First-principles data

Formula & Symmetry & Method & Computed band gap [eV] \\
\hline
HgNa2SiO4 & #121 & DFT-r2SCAN & 1.45 \\
ScZnTl2LiTe4 & #160 & DFT-HSE06 & 0.90 \\
As2TeS2 & #34 & DFT-r2SCAN & 1.60 \\
Cd2AsP & #19 & DFT-HSE06 & 0.88 \\
Be4TeO7 & #216 & DFT-HSE06 & 3.53 \\
AlMg2NaS4 & #31 & r2SCAN+rVV10 & 4.12 \\
AlInZn4MgO8 & #14 & DFT-HSE06 & 3.05 \\
W6ZrLi8N12 & #12 & DFT-HSE06 & 0.00 \\
RhPS & #146 & DFT-HSE06 & 2.29 \\
LaZn12Al & Fm-3c & DFT (LDA) & 0.00 \\
PdMg2O4 & #65 & DFT-HSE06 & 3.40 \\
Bi2Ni2TiMg & #122 & DFT-r2SCAN & 0.37 \\
RhAlAu2O4 & #164 & DFT-HSE06 & 2.01 \\
Rb3LiBr4 & Pmmn & DFT-HSE06 & 5.13 \\
InNaK2P2 & #72 & r2SCAN+rVV10 & 1.61 \\
Ba2InTaO6 & Fm-3m & DFT-HSE06 & 5.95 \\